First-principles data

According to LDA+U, Ba₂MnTeO₆ (Fm3̄m, no. 225) (remark: not the ground state) has a theoretical band gap of 1.1 eV.
According to HSE06, MgV₂O₆ (magnesium metavanadate) (C2/m, no. 12) (remark: doubtful: this method may have relaxed the cell to another structure than the given one) has a theoretical band gap of 4.2 eV.
According to LDA, Cs₃Rb₃Au₄I₂ (C2/m, no. 12) has a formation energy per atom of -0.6 eV per atom.
According to PET-OMat-S (machine-learned potential), In₂Ga₂NAs₃ (P3m1, no. 156) has a formation energy per atom of 0.0 eV per atom.